Simulation summary

[PBEsol] ordered K0.5Na0.5Ta0.5Nb0.5O3 in R3m (remark: doubtful: the cell and its end members may not have kept one structure): E_mix (ref. K2TaNbO6 and Na2TaNbO6, both R3m) = 2.184 meV per atom